Calculated properties

1. Cs₃Au₂Br (Immm, orthorhombic): vdW-DF3-opt2 harmonic average of the effective mass of holes over crystal directions 0.882 m0
2. Na3TaSSe3 (R3m): SG4 (remark: doubtful) harmonic average of the effective mass of holes over crystal directions 4.214 m0
3. CsBeBr₃ (Cmc2₁, orthorhombic): MS1 harmonic average of the effective mass of holes over crystal directions 2.002 m0
4. Li3PSe4 (P-43m): r2SCAN meta-GGA harmonic average of the effective mass of holes over crystal directions 1.713 m0
5. calcium zirconium oxide (R3̄c, rhombohedral): r2SCAN meta-GGA harmonic average of the effective mass of holes over crystal directions 0.779 m0
6. Rb5BrI4 (I4/mmm): PBEsol+D3(BJ) harmonic average of the effective mass of holes over crystal directions 1.032 m0
7. ordered Sn₀.₂Ge₀.₈Se₀.₄Te₀.₆ (Cm, monoclinic): r2SCAN meta-GGA (remark: doubtful) harmonic average of the effective mass of holes over crystal directions 0.230 m0
8. ordered Mg₀.₇₅Zn₀.₂₅Cl₂ (C2, monoclinic): r2SCAN meta-GGA (remark: doubtful: it relaxed to a cell whose proportions differ from the given one's by over 8%) harmonic average of the effective mass of holes over crystal directions 2.158 m0, G_VRH 4.27 GPa, modulus of elasticity (Hill average) 10.56 GPa, Γ-point frequency of the computational cell's topmost phonon branch 371.9 cm^-1, ν_H 0.237, longitudinal wave speed c_L in a polycrystal 2.442 km/s
9. YAl₂GaN₄ (Pm, monoclinic): MVS harmonic average of the effective mass of holes over crystal directions 2.253 m0
10. ordered Ba₀.₇₅Ca₀.₂₅S (P4/mmm, tetragonal): LDA (VWN) harmonic average of the effective mass of holes over crystal directions 0.563 m0
11. IrPSe (P2₁3, cubic): mBJ harmonic average of the effective mass of holes over crystal directions 0.548 m0
12. ordered Al₀.₅In₁.₅SSe₂ (P1, triclinic): DFT-LDA harmonic average of the effective mass of holes over crystal directions 0.397 m0, mixing energy relative to Al₂SSe₂ and In₂SSe₂ in the Cc structure 3.126 meV per atom
13. Ca2AsF (Pmmn): r2SCAN+D4 harmonic average of the effective mass of holes over crystal directions 0.363 m0, Γ-point frequency of the computational cell's topmost phonon branch 333.1 cm^-1
14. Ba2HfSe4 (I4/mmm): r2SCAN meta-GGA harmonic average of the effective mass of holes over crystal directions 0.766 m0
15. Cd₂SiTe₄ (I4̄2m, tetragonal): HLE17 (remark: doubtful) harmonic average of the effective mass of holes over crystal directions 0.676 m0
16. MgZn₃Hg₂O₆ (Pm, monoclinic): DFT (PBEsol) (remark: doubtful) harmonic average of the effective mass of holes over crystal directions 1.092 m0